Calculated properties

crystal	symmetry	case	theory	remark	result
shandite-type Ni3Sn2S2	R-3m	r2SCAN structure	LAK + Boltzmann transport with a constant mean free path	the same calculation in r2SCAN missed its lab check	apparent carrier density 1/(e·abs(⟨R_H⟩)) at 295 K 3.07 ×10²² cm⁻³; Hall mobility per nm of mean free path at 295 K 1.09 cm2/V·s
cubic NiSb₃	Im-3	DFT-r2SCAN optimised crystal structure	LAK + Boltzmann transport with a constant mean free path	the same calculation in r2SCAN missed its lab check	apparent carrier density 1/(e·abs(⟨R_H⟩)) at 295 K 0.852 ×10²² cm⁻³; Hall mobility per nm of mean free path at 295 K 4.30 cm2/V·s
antiperovskite AlCLa₃	-	DFT-r2SCAN optimised crystal structure	LAK + Boltzmann transport with a constant mean free path	the same calculation in r2SCAN missed its lab check	apparent carrier density 1/(e·abs(⟨R_H⟩)) at 295 K 1.36 ×10²² cm⁻³; Hall mobility per nm of mean free path at 295 K 1.02 cm2/V·s
B2 AuZn	-	DFT-r2SCAN optimised crystal structure	HSE06 + Boltzmann transport with a constant mean free path	the same calculation in r2SCAN missed its lab check; the lattice has imaginary phonons at 295 K in one or more functionals	apparent carrier density 1/(e·abs(⟨R_H⟩)) at 295 K 13.5 ×10²² cm⁻³; Hall mobility per nm of mean free path at 295 K 0.556 cm2/V·s
rhombohedral HgS₂Ta	R-3m	DFT-r2SCAN optimised crystal structure	r²SCAN + SOC + Boltzmann transport with a constant mean free path	the same calculation in r2SCAN missed its lab check; without dispersion, so weakly bound layers or chains may lie too far apart; the lattice has imaginary phonons at 295 K in one or more functionals; so anisotropic that a polycrystal's value can lie far from the mean	apparent carrier density 1/(e·abs(⟨R_H⟩)) at 295 K 2.27 ×10²² cm⁻³; Hall mobility per nm of mean free path at 295 K 1.40 cm2/V·s
Pd5Bi2	C2/m	r2SCAN structure, axes b < c < a	HSE06 + Boltzmann transport with a constant mean free path	the same calculation in r2SCAN missed its lab check	apparent carrier density 1/(e·abs(⟨R_H⟩)) at 295 K 12.3 ×10²² cm⁻³; Hall mobility per nm of mean free path at 295 K 0.278 cm2/V·s
MgZn2-type KNa₂	-	DFT-r2SCAN optimised crystal structure	LAK + Boltzmann transport with a constant mean free path	the same calculation in r2SCAN missed its lab check; a lower, magnetic state may exist	apparent carrier density 1/(e·abs(⟨R_H⟩)) at 295 K 1.91 ×10²² cm⁻³; Hall mobility per nm of mean free path at 295 K 1.41 cm2/V·s
hexagonal NiPRh	P-62m	DFT-r2SCAN optimised crystal structure	LAK + Boltzmann transport with a constant mean free path	the same calculation in r2SCAN missed its lab check; the mean Hall coefficient's sign depends on the scattering that is assumed	apparent carrier density 1/(e·abs(⟨R_H⟩)) at 295 K 1.39 ×10²² cm⁻³; Hall mobility per nm of mean free path at 295 K 2.37 cm2/V·s
orthorhombic GeNiTa	Pnma	geometry optimized at the r²SCAN level, axis convention b < a < c	r²SCAN + Boltzmann transport with a constant mean free path	this method missed its lab check	apparent carrier density 1/(e·abs(⟨R_H⟩)) at 295 K 2.53 ×10²² cm⁻³; Hall mobility per nm of mean free path at 295 K 1.28 cm2/V·s
tetragonal Cu₂LiP₂	I4/mmm	DFT-r2SCAN optimised crystal structure	r²SCAN + Boltzmann transport with a constant mean free path	this method missed its lab check	apparent carrier density 1/(e·abs(⟨R_H⟩)) at 295 K 2.73 ×10²² cm⁻³; Hall mobility per nm of mean free path at 295 K 1.33 cm2/V·s
tetragonal Ag₄Lu	I4/m	DFT-r2SCAN optimised crystal structure	r²SCAN + SOC + Boltzmann transport with a constant mean free path	the same calculation in r2SCAN missed its lab check	apparent carrier density 1/(e·abs(⟨R_H⟩)) at 295 K 2.89 ×10²² cm⁻³; Hall mobility per nm of mean free path at 295 K 1.38 cm2/V·s
orthorhombic B₄Os₅Sc₂	Pbam	r2SCAN-optimized geometry with lattice parameters c < a < b	r²SCAN + Boltzmann transport with a constant mean free path	this method missed its lab check; so anisotropic that a polycrystal's value can lie far from the mean	apparent carrier density 1/(e·abs(⟨R_H⟩)) at 295 K 0.561 ×10²² cm⁻³; Hall mobility per nm of mean free path at 295 K 2.07 cm2/V·s
hexagonal Bi₂Tl	P6/mmm	DFT-r2SCAN optimised crystal structure	r²SCAN + SOC + Boltzmann transport with a constant mean free path	the same calculation in r2SCAN missed its lab check; without dispersion, so weakly bound layers or chains may lie too far apart; the lattice has imaginary phonons at 295 K in one or more functionals	apparent carrier density 1/(e·abs(⟨R_H⟩)) at 295 K 3.68 ×10²² cm⁻³; Hall mobility per nm of mean free path at 295 K 1.31 cm2/V·s
NbRh3	P63/mmc	r2SCAN structure	PBEsol + Boltzmann transport with a constant mean free path	the same calculation in r2SCAN missed its lab check; may not be converged	apparent carrier density 1/(e·abs(⟨R_H⟩)) at 295 K 4.62 ×10²² cm⁻³; Hall mobility per nm of mean free path at 295 K 1.46 cm2/V·s
L12 Ir₃V	-	DFT-r2SCAN optimised crystal structure	r²SCAN + Boltzmann transport with a constant mean free path	this method missed its lab check; the bands' parts of the mean Hall coefficient nearly cancel, so unequal scattering could change even its sign	apparent carrier density 1/(e·abs(⟨R_H⟩)) at 295 K 20.2 ×10²² cm⁻³; Hall mobility per nm of mean free path at 295 K 0.288 cm2/V·s
tetragonal Ru₂Si₂Y	I4/mmm	DFT-r2SCAN optimised crystal structure	HSE06 + Boltzmann transport with a constant mean free path	the same calculation in r2SCAN missed its lab check	apparent carrier density 1/(e·abs(⟨R_H⟩)) at 295 K 3.71 ×10²² cm⁻³; Hall mobility per nm of mean free path at 295 K 1.21 cm2/V·s
Li2PtSb	F-43m	r2SCAN structure	PBEsol + Boltzmann transport with a constant mean free path	the same calculation in r2SCAN missed its lab check	apparent carrier density 1/(e·abs(⟨R_H⟩)) at 295 K 2.55 ×10²² cm⁻³; Hall mobility per nm of mean free path at 295 K 2.11 cm2/V·s
L12 Pd₃Sc	-	DFT-r2SCAN optimised crystal structure	LAK + Boltzmann transport with a constant mean free path	the same calculation in r2SCAN missed its lab check	apparent carrier density 1/(e·abs(⟨R_H⟩)) at 295 K 2.23 ×10²² cm⁻³; Hall mobility per nm of mean free path at 295 K 2.06 cm2/V·s
tetragonal Ca₇Ni₄Sn₁₃	P4/m	DFT-r2SCAN optimised crystal structure	HSE06 + Boltzmann transport with a constant mean free path	the same calculation in r2SCAN missed its lab check; so anisotropic that a polycrystal's value can lie far from the mean	apparent carrier density 1/(e·abs(⟨R_H⟩)) at 295 K 0.424 ×10²² cm⁻³; Hall mobility per nm of mean free path at 295 K 5.09 cm2/V·s
hexagonal AlLuPd	P-62m	DFT-r2SCAN optimised crystal structure	LAK + Boltzmann transport with a constant mean free path	the same calculation in r2SCAN missed its lab check; so anisotropic that a polycrystal's value can lie far from the mean	apparent carrier density 1/(e·abs(⟨R_H⟩)) at 295 K 11.4 ×10²² cm⁻³; Hall mobility per nm of mean free path at 295 K 0.454 cm2/V·s
Ta2AlC MAX phase	P63/mmc	r2SCAN structure	PBEsol + Boltzmann transport with a constant mean free path	the same calculation in r2SCAN missed its lab check; so anisotropic that a polycrystal's value can lie far from the mean	apparent carrier density 1/(e·abs(⟨R_H⟩)) at 295 K 2.29 ×10²² cm⁻³; Hall mobility per nm of mean free path at 295 K 2.03 cm2/V·s
SrAg5	P6/mmm	r2SCAN structure	LAK + Boltzmann transport with a constant mean free path	the same calculation in r2SCAN missed its lab check	apparent carrier density 1/(e·abs(⟨R_H⟩)) at 295 K 3.73 ×10²² cm⁻³; Hall mobility per nm of mean free path at 295 K 1.46 cm2/V·s
tetragonal Cu₂Ge₂Sr	I4/mmm	DFT-r2SCAN optimised crystal structure	HSE06 + Boltzmann transport with a constant mean free path	the same calculation in r2SCAN missed its lab check	apparent carrier density 1/(e·abs(⟨R_H⟩)) at 295 K 12.7 ×10²² cm⁻³; Hall mobility per nm of mean free path at 295 K 0.380 cm2/V·s
orthorhombic GaPt₂	Pmma	r2SCAN-optimized geometry with lattice parameters b < c < a	r²SCAN + Boltzmann transport with a constant mean free path	this method missed its lab check	apparent carrier density 1/(e·abs(⟨R_H⟩)) at 295 K 0.541 ×10²² cm⁻³; Hall mobility per nm of mean free path at 295 K 2.07 cm2/V·s
orthorhombic GeLuPt	Pnma	geometry optimized at the r²SCAN level, axis convention b < a < c	HSE06 + Boltzmann transport with a constant mean free path	the same calculation in r2SCAN missed its lab check; so anisotropic that a polycrystal's value can lie far from the mean	apparent carrier density 1/(e·abs(⟨R_H⟩)) at 295 K 2.64 ×10²² cm⁻³; Hall mobility per nm of mean free path at 295 K 1.35 cm2/V·s
rhombohedral Mg₂Ni₃P	R-3m	DFT-r2SCAN optimised crystal structure	r²SCAN + Boltzmann transport with a constant mean free path	this method missed its lab check; so anisotropic that a polycrystal's value can lie far from the mean	apparent carrier density 1/(e·abs(⟨R_H⟩)) at 295 K 1.80 ×10²² cm⁻³; Hall mobility per nm of mean free path at 295 K 3.32 cm2/V·s
cubic CLa₃Tl	Pm-3m	DFT-r2SCAN optimised crystal structure	r²SCAN + SOC + Boltzmann transport with a constant mean free path	the same calculation in r2SCAN missed its lab check	apparent carrier density 1/(e·abs(⟨R_H⟩)) at 295 K 1.10 ×10²² cm⁻³; Hall mobility per nm of mean free path at 295 K 1.56 cm2/V·s
tetragonal As₂CuLu	P4/nmm	DFT-r2SCAN optimised crystal structure	HSE06 + Boltzmann transport with a constant mean free path	the same calculation in r2SCAN missed its lab check; the mean Hall coefficient's sign depends on the scattering that is assumed; so anisotropic that a polycrystal's value can lie far from the mean; numerically unsure, as it hardly conducts in one direction	apparent carrier density 1/(e·abs(⟨R_H⟩)) at 295 K 12.1 ×10²² cm⁻³
monoclinic Bi₂Rh₃S₂	C2/m	r2SCAN-relaxed structure, c < b < a	PBEsol + Boltzmann transport with a constant mean free path	the same calculation in r2SCAN missed its lab check; so anisotropic that a polycrystal's value can lie far from the mean	apparent carrier density 1/(e·abs(⟨R_H⟩)) at 295 K 1.81 ×10²² cm⁻³; Hall mobility per nm of mean free path at 295 K 1.03 cm2/V·s
antiperovskite CInLa₃	-	DFT-r2SCAN optimised crystal structure	PBEsol + Boltzmann transport with a constant mean free path	the same calculation in r2SCAN missed its lab check	apparent carrier density 1/(e·abs(⟨R_H⟩)) at 295 K 1.81 ×10²² cm⁻³; Hall mobility per nm of mean free path at 295 K 1.34 cm2/V·s
Heusler Cu₂GaSc	-	DFT-r2SCAN optimised crystal structure	r²SCAN + Boltzmann transport with a constant mean free path	this method missed its lab check	apparent carrier density 1/(e·abs(⟨R_H⟩)) at 295 K 2.43 ×10²² cm⁻³; Hall mobility per nm of mean free path at 295 K 1.97 cm2/V·s
TiAl3-type Pd₃Ta	-	DFT-r2SCAN optimised crystal structure	LAK + Boltzmann transport with a constant mean free path	the same calculation in r2SCAN missed its lab check	apparent carrier density 1/(e·abs(⟨R_H⟩)) at 295 K 2.94 ×10²² cm⁻³; Hall mobility per nm of mean free path at 295 K 1.43 cm2/V·s